## WAg2Cu [P4/mmm]
PBEsol results
remark: doubtful
electrical resistivity at 300 K: 16 μΩ-cm

## BaZn2GaSn [I4mm]
PBEsol results
electrical resistivity at 300 K: 25 μΩ-cm

## YPd2Al3 [P6/mmm], in the YCu2Al3 lattice
PBEsol results
electrical resistivity at 300 K: 15 μΩ-cm

## Ru2B3 [P6_3/mmc]
PBEsol results
electrical resistivity at 300 K: 5 μΩ-cm